B19 TiPt (Pmma), biaxial ε∥ = -2%, (001) plane | MACE-MPA-0 (machine-learned potential) | strain energy Es: 12.81 meV atom⁻¹ | ⟨σ∥⟩ (tension positive): -6.790 GPa
HgPt3Al8 (Pm-3m) | MACE-MPA-0 (machine-learned potential) (remark: without LO-TO splitting) | highest-frequency Γ mode without LO–TO splitting: 316 cm⁻¹
Ca2Na2SeTeF2 (P4mm) | PBEsol | B0: 45 GPa
Sn2Ge2STeSe2 (Pm) | r²SCAN (remark: doubtful: it includes the strain energy of another functional's geometry) | E_mix (ref. Sn2Ge2SSe3 and Sn2Ge2STe3, both Pm): -0.896 meV atom⁻¹
L12 ZnPt3 (Pm-3m), on the lattice of CoPt3 | r²SCAN (remark: doubtful) | DOS within ~0.2 eV of EF: 0.880 states/eV per atom | average electron speed at the Fermi level: 4.219 10⁵ m/s
Sc3Se2SF3 (R32) | HSE06 | computed Eg: 2.0 eV
MgCu2Ga (P4/mmm) | HSE06 | formation energy per atom: -0.1 eV per atom
ZnCuAg4 (C2/m) | PBEsol | DOS within ~0.2 eV of EF: 0.269 states/eV per atom
PdAlO2 (P6_3/mmc), in the PdGaO2 lattice | PBEsol | ab-plane electron-phonon resistivity at 300 K: 3.607 μΩ·cm | phonon-induced electrical resistivity in the c direction at 300 K: 69.93 μΩ·cm | λe-ph: 0.071 | electronic mean free path at T = 300 K: 46.82 nm
V4Ni (C2/m) | r²SCAN | volume: 13 Å³ per atom
YPd2Ag4 (I4/mmm) | PBEsol | DOS within ~0.2 eV of EF: 0.429 states/eV per atom | Hill shear modulus: 35.42 GPa | isotropic Young's modulus in the Voigt–Reuss–Hill (VRH) scheme: 97.08 GPa | elastic constant C11: 161.0 GPa | elastic constant C12: 129.8 GPa | elastic constant C13: 82.82 GPa
AgPbF6 (P-1) | PBEsol | DOS within ~0.2 eV of EF: 0.495 states/eV per atom
Bi2TaNbO8 (P2) | r²SCAN | total (electronic + ionic) dielectric constant: 55
TiV2Sb (Ama2) | PET-OMat-S (machine-learned potential) | formation energy per atom: -0.2 eV per atom
CoAg7 (Fmmm) | HSE12s | DOS within ~0.4 eV of EF: 0.251 states/eV per atom | largest on-site spin moment: 2.075 μB
FeNi2Te4 (C2/m), at 2.5 GPa | N12 (remark: doubtful: the average over energy may be far from the value at the Fermi level itself, and can even change the other way) | DOS within ~0.2 eV of EF: 0.745 states/eV per atom
BaScAuTe3 (Cmcm) | PBEsol | Hill shear modulus: 20.03 GPa | isotropic Young's modulus in the Voigt–Reuss–Hill (VRH) scheme: 52.14 GPa | polycrystalline Poisson's ratio ν (Hill average): 0.302 | polycrystalline P-wave velocity: 3.119 km s⁻¹ | S-wave velocity of the polycrystalline material: 1.662 km s⁻¹
Rb2NbSeI2Br3 (Fmm2) | mBEEF | volume: 38 Å³ per atom
Mo7Ir (I4/mmm) | r²SCAN | DOS within ~0.2 eV of EF: 0.962 states/eV per atom
B4PAsSb2 (R3m) | rSCAN | volume: 15 Å³ per atom
Cu2MgSiSe2Te2 (Fmm2) | HISS | computed lowest direct bandgap: 1.947 eV | directionally averaged hole effective mass (harmonic mean): 0.379 m_e
stannite Cu2HgSiTe4, +1.6% strain along the [100] axis, no transverse cell relaxation | TASK | computed lowest direct bandgap: 0.489 eV
Ag2HgGeSe3Te (Cm), at 4 GPa | PET-OMAD-S+D3(BJ) (machine-learned potential) (remark: without LO-TO splitting) | highest-frequency Γ mode without LO–TO splitting: 307 cm⁻¹
Cd2HgS2Te (Imm2) | HISS | computed Eg: 1.3 eV